Simulation summary

tetragonal Rb2SeCl4Br2 (space group I4/mmm, No. 139), lattice fixed to that of Rb2SCl4Br2 by LDA -> calculated Eg^dir 2.374 eV
cubic ordered Mg0.75Cd0.25S (space group P-43m, No. 215) by HSE06 -> calculated band-gap energy 3.80 eV
D03 Fe3Ge, NM calculation by AM05 -> electronic DOS in a window of about ±0.2 eV centered on the Fermi energy 3.132 states/eV per atom, mean Fermi speed 1.009 10⁵ m/s, E − EFM (reference started ferromagnetic) 317.9 meV per Fe atom
trigonal Ta2W3Mo4 (space group P-3m1, No. 164) by LDA (remark: doubtful: it includes the strain energy of another functional's geometry) -> ΔHf -0.12 eV per atom
RhPd7 (space group Fm-3m) by HSE06 -> electronic DOS in a window of about ±0.2 eV centered on the Fermi energy 0.996 states/eV per atom
monoclinic NiWSe4 (space group P2/c, No. 13), uniaxially strained by -1.5% along [100] by LDA -> electronic DOS in a window of about ±0.4 eV centered on the Fermi energy 0.666 states/eV per atom
monoclinic La8Pd2Se2S3O (space group C2/m, No. 12), at a pressure of 1.5 GPa by SevenNet-0 (machine-learned potential) -> atomic volume 25.6 Å³/atom
SnZrVTe6 (space group Cm) by HSE06 -> calculated band-gap energy 0.00 eV
MnGe2O5 (space group P-1) by PBEsol (remark: not the ground state) -> magnetic moment per atom 0.62 Bohr magnetons per atom
tetragonal La2Zn5Sn3 (space group P-4m2, No. 115) by r²SCAN -> ΔHf -0.34 eV per atom
hexagonal TaMo2 (space group P6_3/mmc, No. 194) by r²SCAN (remark: doubtful) -> ρ_calc 12.16 g/cc
Al2IBr (space group C2/m) by r²SCAN+D3(BJ) -> average electron effective mass 0.56 m₀
orthorhombic C4H9NS3 (space group P2_12_12_1, No. 19) by LDA -> directionally averaged hole effective mass (harmonic mean) 1.846 m₀
Na2BrI (space group R-3m) by PBEsol -> atomic volume 29.2 Å³/atom
orthorhombic RuCo2GeSi2 (space group Amm2, No. 38), uniaxially strained by +2% along [001] by PBEsol (remark: doubtful: the average over energy may be far from the value at the Fermi level itself, and can even change the other way) -> electronic DOS in a window of about ±0.2 eV centered on the Fermi energy 0.600 states/eV per atom
TiAl3-type VPt3, NM calculation by WC (remark: doubtful: it includes the strain energy of another functional's geometry) -> energy difference E − EFM (reference initialized as FM) 6.85 meV per V atom